DFT results

crystal; space group; system; theory; remark; result
TiAg4; C2/m; -; DFT-PBEsol; -; density of states N(E) averaged over approximately EF ± 0.4 eV 0.766 states/eV per atom
Zr4CrZn3; P4/mmm; -; DFT-HSE06; -; density of states N(E) averaged over approximately EF ± 0.2 eV 0.570 states/eV per atom
Cd4GaP7; P1; short dopant–dopant distance; DFT-PBEsol; doubtful; pair interaction energy (negative = attractive) -0.135 eV
Cr4GaW; F-43m; Cu_Cr, 1 out of 16; DFT-PBEsol; -; density of states N(E) averaged over approximately EF ± 0.4 eV 0.739 states/eV per atom
CuIn3La3Pt2; P-62m; (10-10)-oriented surface, 20.0-Å-thick slab; DFT-PBEsol; -; specific surface energy 1.24 J/m2
GaGeMn; I4/mmm; -; DFT-PBEsol; -; "speed of sound (shear waves, polycrystal) 2.983 km/s; Debye temperature (elastic) 406.7 K"
CoGe2Hf; P4/nmm; -; PET-OMat-S (machine-learned potential); -; V/N 15.9 Å³/atom
IrSr2Zn; R3m; (11-20)-oriented surface, 10.8-Å-thick slab; DFT-PBEsol; -; work function φ 2.96 eV
FrGaS2; C2/c; (100)-oriented surface, 10.3-Å-thick slab; TASK; -; ionization potential 5.19 eV
YbZn11; I41/amd; Au_Zn (site 1 of 3), 1 out of 22; DFT-PBEsol; -; substitution energy E_sub -0.62 eV
ordered Zr0.5Ti0.5SeTe; -; As_Te (site 4 of 4) in a sheet, 1 out of 12; AM05; -; work function φ 5.22 eV
AgAl5CoRu3; Cm; Va_Ru^0 (next to 1 Ag, 7 Al, 2 Co and 4 Ru), 30-atom supercell, elemental reference states; DFT-r2SCAN; -; formation energy E_f 2.18 eV
Fe2Ni7; P-62m; Va_Fe^0, 27-atom simulation cell; DFT-PBEsol; -; "mean radial displacement of the defect's first coordination shell (positive outward) -0.117 Å; maximum displacement of a host atom from its unrelaxed position 0.583 Å"
ordered Mg0.5Cd0.25Zn0.25Se; Cm; (010)-oriented surface, 10.4-Å-thick slab; mBEEF; -; conduction band minimum below the vacuum level 3.67 eV
P2SiZr; Pm; -; DFT-PBEsol; -; "density of states N(E) averaged over approximately EF ± 0.4 eV 0.084 states/eV per atom; GH 90.03 GPa; Hill-averaged Young's modulus 218.5 GPa; polycrystalline Poisson's ratio ν (Hill average) 0.213"
AlCo2Ir2MgTi2; P-4m2; -; GAM; -; "density of states N(E) averaged over approximately EF ± 0.4 eV 0.419 states/eV per atom; spin polarisation near the Fermi level 48.49 %; largest single-site spin moment (m_max) 0.835 Bohr magnetons"